crystal	symmetry	case	functional	remark	result
CaRb2Br4	C2/m	-	DFT-LDA	-	hole mass (harmonic mean over directions) 0.865 m_e; shear modulus (Hill average) 12.37 GPa; Young's modulus (Hill average) 31.35 GPa; Poisson's ratio (Hill average) 0.267; longitudinal speed of sound in a polycrystal 3.157 km/s
KTlCl4	I41/a	(101) surface, 12.6 Å film	HSE	-	surface energy 0.1 J/m²
Y3CuO6	P-1	-	SevenNet-l3i5 (machine-learned potential)	-	volume 13 Å³ per atom
orthorhombic cadmium stannate(110) surface	-	9.7 Å film	HSE	-	mean distance to the nearest neighbour 2.081 Å; distance between the film's outermost nuclei 8.154 Å; shortest distance between two atoms 1.980 Å
HgCd2S2Se(010) surface	Imm2	8.4 Å film	mBEEF	-	ionization potential 5.9 eV
HfZrAu2	P4mm	neutral Hf-on-Zr antisite, 32-atom cell	r²SCAN	-	density of states within about 0.4 eV of the Fermi level 0.478 states/eV per atom
PbSn2Te3	Immm	(010) surface, 6.3 Å film	HISS+SOC	doubtful: it includes the strain energy of another functional's geometry	surface energy 0.1 J/m²
Sc4RuAg3	P4/mmm	(110) surface, 9.2 Å film	r²SCAN	-	work function 3.7 eV